r²SCAN+rVV10 gives the (211) face of fluorite-type barium chloride a surface energy of 0.4 J/m². a thermal average over PBEsol's bands (fitted to HSE06's) predicts that uzonite (tetraarsenic pentasulfide) has a holes' conductivity mass on HSE06's bands of 1.870 mₑ. G0W0 from r²SCAN predicts that Na6Ba2Mg (space group C2/m) has a lifetime of electrons at 2 eV by G0W0 of 2.6 fs, an inelastic mean free path of electrons at 2 eV by G0W0 of 0.9 nm, an inelastic mean free path of electrons at 5 eV by G0W0 of 0.3 nm, a lifetime of holes at 2 eV by G0W0 of 1.7 fs and an inelastic mean free path of holes at 2 eV by G0W0 of 0.6 nm. HSE06+D3 gives YInSe$_{3}$ (space group Cmc2$_{1}$) a formation energy of -1.3 eV per atom.